crystal; space group; case; functional; remark; result; expt.
Ba3 Hg10 In1; C2/m; Au atom occupying a Hg lattice site (10-fold site), 1-in-20 replacement; DFT-PBEsol; -; substitutional energy 0.0 eV; -
Ba2SrWO6; C2/m; (010) surface, 6.0 Å film; r2SCAN+D3(BJ)-ATM; -; surface formation energy 1.0 J/m2; -
Al2 Cr1 Cu1; P4/mmm; Fe atom occupying a Cr lattice site, 1-in-8 replacement; MACE-MPA-0 (machine-learned potential); -; substitutional energy -0.5 eV; -
Ir1 Ni1; R-3m; -; SCAN+rVV10; -; calculated band gap 0.0 eV; -
Ba1 Cu1 Te3 Y1; Cmcm; As atom occupying a Te lattice site (6-fold site), 1-in-18 replacement; r2SCAN+rVV10; doubtful; substitutional energy 1.4 eV; -
(100)-oriented Mn3 Ni1 surface; I4/mmm; film thickness 3.5 Å; DFT-r2SCAN; -; work function φ 3.7 eV; -
(001)-oriented Ge1 Y1 surface; I41/amd; film thickness 21.3 Å; DFT-HSE06; -; calculated band gap 0.0 eV; bulk Ge1 Y1 (Cmcm): band gap = 0 eV (metallic, no gap)
Al4 Mo2 Sc1; I4/mmm; -; DFT-r2SCAN; -; "unit cell dimension a 6.606 angstrom; c 5.293 angstrom; density 4.958 g/cm³; mean nearest-neighbor separation 2.644 angstrom; smallest interatomic separation 2.594 angstrom"; -
Cu2 In3; P-3m1; Sn atom occupying an In lattice site (11-fold site), 1-in-18 replacement; DFT-r2SCAN; -; "unit cell dimension a 4.493 angstrom; c 5.543 angstrom; ⟨dNN⟩ (dopant site, 11-fold coordination) 3.008 angstrom; relative change in volume per atom 0.652 %"; -
NbPd2Al3; P4/mmm; -; WC; -; average DOS within approximately ±0.2 eV of the Fermi level 0.335 states/eV per atom; -
Cu5 Sc4 Zr1; P4/mmm; neutral Sc-on-Zr antisite defect, 40-atom host supercell; DFT-r2SCAN; -; "average nearest-neighbor outward relaxation at the defect site 0.011 angstrom; maximum change in position of a host atom 0.039 angstrom"; -
Ag4 Hf1 Zn5; P4/mmm; -; DFT-PBEsol; -; softest optical mode frequency at q = 0 (negative if unstable) 49.80 cm-1; -
UCo4B; P6/mmm; S substituting for B, 25% S; OFR2; doubtful; "average DOS within approximately ±0.4 eV of the Fermi level 1.089 states/eV per atom; spin polarization near EF -39.04 %; total magnetization of the cell 2.323 Bohr magnetons; maximum local spin moment 1.773 Bohr magnetons"; -
C6 Hf7 N2 Ta1; Cm; neutral Hf vacancy (site 1 of 7), 48-atom supercell, referenced to the pure elements; r2SCAN-L; doubtful: it includes the strain energy of another functional's geometry; formation energy E_f 5.4 eV; -
Nb8V2Mo; C2/m; (001) surface, 10.6 Å film; DFT-HSE06; -; average DOS within approximately ±0.2 eV of the Fermi level 0.949 states/eV per atom; -
Se4 Sn1 Ti1; P-1; In atom occupying a Sn lattice site, 1-in-4 replacement; PET-OMat-S (machine-learned potential); doubtful: it includes the strain energy of another functional's geometry; substitutional energy 0.3 eV; -